Computed values

PBEsol run on orthorhombic ordered PtGe₀.₅Sn₀.₅ in Fdd2, orthorhombic finished: unit-cell parameter a = 10.80 Å, b = 13.84 Å, lattice parameter c = 7.861 Å, calculated density = 13.15 g cm⁻³, nearest-neighbor distance averaged over all atoms = 2.592 Å
r2SCAN run on beta-WB in Cmcm, +1.6% uniaxial strain along [010] finished: unit-cell parameter a = 3.145 Å, b = 8.585 Å, lattice parameter c = 3.081 Å, calculated density = 15.54 g cm⁻³, nearest-neighbor distance averaged over all atoms = 2.088 Å, smallest first-neighbour distance of tungsten = 2.316 Å; vs measured: WB (oC8, Cmcm): a = 3.19 Å (on the paper's own axes); unstrained WB (orthorhombic high-temperature form, Cmcm): density 15.73 g/cm³
HSE06 run on K2PdF3Cl in Amm2 finished: unit-cell parameter a = 3.657 Å, b = 9.734 Å, lattice parameter c = 8.158 Å, calculated density = 3.169 g cm⁻³, nearest-neighbor distance averaged over all atoms = 2.235 Å
r2SCAN run on Ge6Se5Te in C2/m, +0.5% uniaxial strain along [010] finished: unit-cell parameter a = 17.63 Å, b = 4.002 Å, lattice parameter c = 8.262 Å, calculated density = 5.597 g cm⁻³, nearest-neighbor distance averaged over all atoms = 2.683 Å, smallest first-neighbour distance of germanium = 2.622 Å
HSE06 run on monoclinic MoLaN₃ in P2₁/m, monoclinic finished: unit-cell parameter a = 5.782 Å, b = 3.875 Å, lattice parameter c = 7.874 Å, calculated density = 5.508 g cm⁻³, nearest-neighbor distance averaged over all atoms = 1.969 Å, angle β between the conventional lattice vectors a and c = 108.9 degrees
r2SCAN run on orthorhombic ordered Hf₀.₅Ti₀.₅Si₂ in F222, orthorhombic, (001) in-plane biaxial strain of -2.4% finished: unit-cell parameter a = 4.794 Å, b = 8.220 Å, lattice parameter c = 8.780 Å, calculated density = 6.502 g cm⁻³, nearest-neighbor distance averaged over all atoms = 2.578 Å, smallest first-neighbour distance of silicon = 2.561 Å
r2SCAN run on Cu6GeO8 in Fm-3m, at 6 GPa finished: unit-cell parameter a = 8.919 Å, calculated density = 5.449 g cm⁻³, nearest-neighbor distance averaged over all atoms = 1.894 Å, mean Ge-site bond distance (CN = 8) = 2.111 Å
HSE06 run on orthorhombic ordered MgSe₀.₁₂₅Te₀.₈₇₅ in Pmm2, orthorhombic, +4.5% strain applied along the [010] axis finished: unit-cell parameter a = 4.533 Å, b = 9.469 Å, lattice parameter c = 12.35 Å, calculated density = 3.655 g cm⁻³, nearest-neighbor distance averaged over all atoms = 2.754 Å, smallest first-neighbour distance of selenium = 2.637 Å
PBEsol run on Ti4CoCu in P4/mmm, +0.5% biaxial strain in the (110) plane finished: unit-cell parameter a = 2.927 Å, lattice parameter c = 10.07 Å, calculated density = 6.043 g cm⁻³, nearest-neighbor distance averaged over all atoms = 2.607 Å, smallest first-neighbour distance of cobalt = 2.541 Å, first-shell Co bond distance (max.) = 2.558 Å
PBEsol run on HfSiSe in P4/nmm finished: unit-cell parameter a = 3.584 Å, lattice parameter c = 8.239 Å, calculated density = 8.963 g cm⁻³, nearest-neighbor distance averaged over all atoms = 2.665 Å; vs measured: a = 3.63, c = 8.32 Å (tetragonal), density 8.65 g/cm³ (tetragonal, X-ray density)
HSE06 run on monoclinic ordered Sc₂Te₀.₅Se₂.₅ in C2, monoclinic, +3.6% strain applied along the [100] axis finished: unit-cell parameter a = 12.28 Å, b = 6.764 Å, lattice parameter c = 7.501 Å, calculated density = 4.561 g cm⁻³, nearest-neighbor distance averaged over all atoms = 2.699 Å, smallest first-neighbour distance of tellurium = 2.871 Å
HSE06 run on rhombohedral In₂ZnGeO₆ in R3, rhombohedral finished: unit-cell parameter a = 5.273 Å, lattice parameter c = 14.00 Å, calculated density = 6.853 g cm⁻³, nearest-neighbor distance averaged over all atoms = 1.962 Å, smallest first-neighbour distance of indium = 2.111 Å, first-shell In bond distance (max.) = 2.245 Å